First-principles data

* single gas-phase pair of neutral Ca and Pt atoms, most stable electronic state found, E = 0 for the dissociated atoms: scalar-relativistic PBE0 (remark: not checked against measurements) interaction energy (0.3 Å apart) 8880.1 eV, interaction energy (0.35 Å apart) 5958.2 eV, interaction energy (0.4 Å apart) 4103.0 eV, interaction energy (0.45 Å apart) 2891.1 eV, interaction energy (0.5 Å apart) 2090.1 eV, interaction energy (0.6 Å apart) 1164.8 eV